Simulation summary

* Ni-terminated Ni2Si(100) surface (δ phase, cell edges b < a < c) dosed with Ni(PF3)4 and then SiH2Cl2 during thermal ALD of Ni2Si, doses: 10 Pa for 2 s then 100 Pa for 10 s, with 5 s purges: a mean-field microkinetic model on optB88-vdW//rev-vdW-DF2 (worse than guessing on published processes) (remark: this model missed its lab check; growth from the precursor alone may be false; some by-products' volatility is assumed; unlimited, CVD-like growth from an endless supply of gas, off the film's composition; not yet steady) net growth per cycle (GPC) of Ni at 100 °C 1.4 atoms/nm², net growth per cycle (GPC) of Si at 100 °C 1.5 atoms/nm², net growth per cycle (GPC) of Ni at 200 °C 0.80 atoms/nm², net growth per cycle (GPC) of Si at 200 °C 1.1 atoms/nm², net growth per cycle (GPC) of Ni at 300 °C 0.72 atoms/nm², net growth per cycle (GPC) of Si at 300 °C 1.2 atoms/nm²
* NiSi thermal ALD (Ni(MeNC(Me)NMe)2 pulse, then SiH4 pulse, then H2 pulse) on the Ni/Si-terminated (111) face of NiSi, doses: 10 Pa for 2 s then 100 Pa for 10 s then 100 Pa for 10 s, with 5 s purges, Me-amd: N,N'-dimethylacetamidinate: a mean-field microkinetic model on r²SCAN+rVV10//rev-vdW-DF2 (worse than guessing on published processes) (remark: this model missed its lab check; growth from the precursor alone may be false; the precursor already loosens a ligand as it lands; the model has no sink for the precursor's carbon, so any that stays limits growth; unlimited, CVD-like growth from an endless supply of gas, off the film's composition, with solid C favoured; not yet steady) net growth per cycle (GPC) of Ni at 300 °C 0.60 atoms/nm², net growth per cycle (GPC) of Si at 300 °C 1.2 atoms/nm²
* thermal Ni ALD on Ni(111) with Ni(tmeda)Cl2 as the precursor and SiH4 as the co-reactant, doses: 10 Pa for 2 s then 100 Pa for 10 s, with 5 s purges, tmeda: tetramethylethylenediamine: a mean-field microkinetic model on optB88-vdW//rev-vdW-DF2 (worse than guessing on published processes) (remark: this model missed its lab check; the model has no sink for the precursor's carbon, so any that stays limits growth; some by-products' volatility is assumed; self-limited growth, with solid Ni2Si favoured) net growth per cycle (GPC) of Ni at 200 °C 17 atoms/nm²
* thermal ALD of NiSi2 on Si-terminated NiSi2(111) from Ni(CH2CHCH2)Cp, then SiH3Cl, doses: 10 Pa for 2 s then 100 Pa for 10 s, with 5 s purges: a mean-field microkinetic model on rev-vdW-DF2 (worse than guessing on published processes) (remark: this model missed its lab check; growth from the precursor alone may be false; the model has no sink for the precursor's carbon, so any that stays limits growth; some by-products' volatility is assumed; saturation is unsure, as dense layers rebuild the surface; no growth of NiSi2; that may be false, as this functional puts deposition too far uphill) net growth per cycle (GPC) of Ni at 100 °C 0.0091 atoms/nm², net growth per cycle (GPC) of Si at 100 °C 0.0056 atoms/nm²